compound & space group & case & method & result \\
\hline
BaCuHfO4 & I4mm & external pressure of 8 GPa & DFT (PBE) & atomic volume 13.0 A^3/atom \\
TiTaCo3Al3 & R-3m & - & MACE-MPA-0 (machine-learned potential) & bulk modulus B_0 139 GPa \\